At the GGA-PBEsol level, tetragonal V₂PtSi₂ (space group P4/mbm, no. 127) (remark: without LO-TO splitting) shows an ω_max(Γ) of 523 cm^-1.